First-principles data

CsKRb2Na4Te4 (space group I4mm) by GGA-PBEsol (remark: doubtful) → direction-averaged hole mass mh (harmonic mean) 0.988 m₀
Ti2ZrS5Se (space group P3m1) by HSE12s+SOC → computed E_gap 0.3 eV
ordered Mg0.8Zn0.2O (space group I4/mmm), -1.2% biaxial strain in the (001) plane by r²SCAN → (001) out-of-plane strain 0.881 %
Lu2CN2O2 (space group P-3m1) by B3LYP → computed Eg (direct) 5.554 eV
ordered W0.5Mo0.5 (space group Cmmm) by r²SCAN → calculated density 14.66 g cm⁻³, avg. NN distance rNN 2.738 Å, cell length a 3.164 Å, b 4.482 Å, unit-cell parameter c 4.470 Å, W-site bond length averaged over the 8 nearest neighbours 2.741 Å
ZrTiPdPtSi2 (space group I212121) by PET-OMat-S (machine-learned potential) → atomic volume 18 A^3/atom
SbNbO4 (space group Cmc21), -1.6% biaxial strain in the (001) plane by r²SCAN → lowest zone-center optical phonon frequency (negative if imaginary) 70.06 cm^-1
Mg2Cd2Se2TeS (space group P1) by GGA-PBEsol → polycrystalline P-wave velocity 3.918 km/s, transverse wave speed cT in a polycrystalline solid 1.832 km/s, elastic-constant Debye temperature TD 203.1 K
ReRh2 (space group Cmcm) by r²SCAN → average DOS within approximately ±0.2 eV of the Fermi level 0.602 states/eV per atom
Ca5As5P3 (space group Cm) by PET-OMAD-S+D3(BJ) (machine-learned potential) → transverse wave speed cT in a polycrystalline solid 3.163 km/s, elastic-constant Debye temperature TD 370.2 K
Ir3Ga2Al (space group P4/mmm) by HSE → C33 368.8 GPa, C44 92.41 GPa, Poisson's ratio νH in the Hill approximation 0.329, polycrystalline P-wave velocity 5.021 km/s, transverse wave speed cT in a polycrystalline solid 2.532 km/s, elastic-constant Debye temperature TD 353.9 K
Zn2Cd4SeTe5 (space group P3m1) by HSE → cell length a 4.490 Å, unit-cell parameter c 22.07 Å, calculated density 5.593 g cm⁻³, avg. NN distance rNN 2.701 Å, minimum first-shell coordination distance d_min of Cd 2.711 Å, longest Cd–X distance (X = first-shell neighbor) 2.837 Å